{"compound": "monoclinic AgCuS2", "space_group": "P21/c", "system": "(001) biaxial strain, ε = +0.75%", "method": "PBE+D3(BJ)", "calculated E_gap [eV]": 0.00}
{"compound": "trigonal HfSSe3V", "space_group": "P3m1", "system": "magnetic moments reversed on every other (10-10) plane", "method": "DFT (r2SCAN)", "calculated E_gap [eV]": 0.00}